First-principles data

B2GP-PLYP-D3(BJ)//ωB97X-D3(BJ) run on the gas-phase dissociative ionization e⁻ + TaOCl2 → TaCl2⁺ + O + 2 e⁻ (remark: not checked against measurements) finished: thermochemical threshold energy at 0 K = 15.97 eV
CCSD(T)//ωB97X-D3(BJ) run on loss of F⁻ from MoOF on gas-phase electron attachment to leave neutral MoO (remark: not checked against measurements; some of this molecule's thresholds have a large triples correction) finished: thermochemical threshold energy at 0 K = 2.71 eV
ωB97M-V//ωB97X-D3(BJ) run on loss of F⁻ from IrOF4 on gas-phase electron attachment to leave neutral IrOF3 (remark: not checked against measurements) finished: thermochemical threshold energy at 0 K = -0.83 eV
ωB97M-V//ωB97X-D3(BJ) run on gas-phase dissociative electron attachment e⁻ + MoCl4(OEt) → MoCl4⁻ + OEt (remark: not checked against measurements; a structure keeps a stray imaginary mode) finished: thermochemical threshold energy at 0 K = -0.76 eV
B2GP-PLYP-D3(BJ)//ωB97X-D3(BJ) run on the gas-phase ion-pair formation e⁻ + C6HF5 → C6HF4⁺ (SMILES Fc1[c]cc(F)c(F)c1F) + F⁻ + e⁻, parent molecule: pentafluorobenzene (remark: not checked against measurements) finished: thermochemical threshold energy at 0 K = 11.45 eV
r2SCAN-D4//ωB97X-D3(BJ) run on PF3⁺ + RuH(PF3)3 + 2e⁻ fragmentation channel of gas-phase RuH(PF3)4 under electron impact (remark: not checked against measurements) finished: thermochemical threshold energy at 0 K = 12.92 eV
B2GP-PLYP-D3(BJ)//ωB97X-D3(BJ) run on the gas-phase dissociative ionization e⁻ + CF3CH2CHF2 → CF3CH2 + CHF2⁺ + 2 e⁻, parent molecule: 1,1,1,3,3-pentafluoropropane (remark: this method's mean absolute error is over its lab check's limit) finished: thermochemical threshold energy at 0 K = 12.64 eV
CCSD(T)//ωB97X-D3(BJ) run on the gas-phase dissociative electron attachment e⁻ + MgCl(SH) → MgCl⁻ + SH (remark: not checked against measurements) finished: thermochemical threshold energy at 0 K = 1.96 eV
r2SCAN-D4//ωB97X-D3(BJ) run on the gas-phase dissociative electron attachment e⁻ + SnCl3I → SnCl3 + I⁻ (remark: not checked against measurements) finished: thermochemical threshold energy at 0 K = -0.67 eV
B2GP-PLYP-D3(BJ)//ωB97X-D3(BJ) run on the gas-phase dissociative ionization e⁻ + AlHBr → AlH + Br⁺ + 2 e⁻ (remark: not checked against measurements) finished: thermochemical threshold energy at 0 K = 14.67 eV
PBE0-D3(BJ)//ωB97X-D3(BJ) run on the gas-phase ion-pair formation e⁻ + SnH3Ph → SnH2Ph⁺ + H⁻ + e⁻ (remark: not checked against measurements) finished: thermochemical threshold energy at 0 K = 9.19 eV
B2GP-PLYP-D3(BJ)//ωB97X-D3(BJ) run on loss of Cl⁻ from Si2HCl5 on gas-phase electron attachment to leave neutral SiHCl2SiCl2, parent molecule: pentachlorodisilane (remark: not checked against measurements) finished: thermochemical threshold energy at 0 K = 1.01 eV